RuNi2Cu (R3m, no. 160), (11-20)-oriented surface, 3.8-Å-thick slab | GAM | work function: 4.22 eV
Nb2Cu, slab model of the (001) surface, ~9 Å thick, outermost Nb replaced by Zr | HISS | work function: 4.16 eV
Li2TeCl6 (P-31m, no. 162), freestanding sheet, number of layers: 3 | HISS+SOC | calculated band gap: 3.64 eV
Bi2Sb2Te3 (R-3m, no. 166), (11-20)-oriented surface, 10.9-Å-thick slab | PBEsol+D3(BJ) | work function: 4.47 eV
La2IrPt3Ga4 (P-4m2, no. 115), Ga_i×, 30-atom cell, μ_i = μ_i(pure element) | DFT (PBEsol) | defect formation energy: 1.56 eV
NiAu4Cu2 (I4/mmm, no. 139) | vdW-DF-cx | density of states within about 0.4 eV of the Fermi level: 0.488 states/eV per atom
PdAuBi6 (R-3, no. 148), (11-20)-oriented surface, 7.0-Å-thick slab | r²SCAN+SOC (remark: doubtful: the cells may differ in a second way, such as a distortion that only some of them made, so their differences needn't come from the stated change) | surface energy: 0.35 J/m²
TaTi2Nb3Pt2 (C2, no. 5) | DFT (r2SCAN) | energy of formation: -0.59 eV per atom
Y4N2SSe2 (C2/m, no. 12) | DFT (r2SCAN) (remark: doubtful) | mean electron mass: 0.84 electron masses
Ca2Pd4Ge3Si (C222), La substituting for Ca, 1 in 6 | PET-OMat-S (machine-learned potential) | substitution energy: -0.88 eV
MgCrO3 (R-3, no. 148) | hybrid DFT (HSE06) | largest spin moment on one atom: 1.977 μB
Ga7P4As3 (Cm), neutral As-on-P antisite (site 2 of 4), 42-atom cell | DFT (r2SCAN) | mean outward shift of the defect site's first shell of neighbours: 0.061 Å | largest shift of a host atom: 0.067 Å